DFT results

With r²SCAN+rVV10, we obtain for a surface N atom (bonded to 5 Ti, and to Mg of the adsorbate; 0.1 Å above the adsorbate-free surface's top heavy atom) beside intact adsorbed MgCp2 on clean TiN(100) (coverage 0.86 per nm²) (remark: partly dissociated, with a bond stretched by over 18%) a shortest bond length N-Ti of 2.18 Å, a longest bond length N-Ti of 2.23 Å and a bond length N-Mg (to the adsorbate) of 2.07 Å.